Simulation summary

Q: What does PBE give for Ti3RhB4 (Pmmm)?
A: The ΔEf is -0.98 eV/atom.

Task: estimate the PBE result for Cs2NaGdF6 (Fm-3m).
Answer: ΔEf -3.29 eV/atom